rev-vdW-DF2 gives the decomposition of surface-bound CH2NH2 to surface-bound CHNH2 and hydrogen adatom on Ru(10-11) (remark: this method missed its lab check) a barrier height from the adsorbed reactant to the transition state of 0.34 eV.